We ran r2SCAN ΔSCF on the Cl_O–Sr_Zr pair in monoclinic ZrO₂ (P2₁/c, no. 14) (charge -1, on the O site with 3 Zr at 2.05 to 2.16 Å, atom: Sr with 6 O at 2.29 to 2.51 Å and 1 Cl at 2.75 Å, part of the defect) (remark: such values missed their lab check, which had only other elements) and found that its Sr 3d binding energy minus that of strontium substituting for zirconium in charge state -2 is 0.51 eV, its initial-state contribution to the Sr 3d core-level shift relative to substitutional Sr on the Zr site in charge state -2 is 0.52 eV and its final-state component of the Sr 3d CLS (vs. Sr_Zr with q = -2) is -0.01 eV.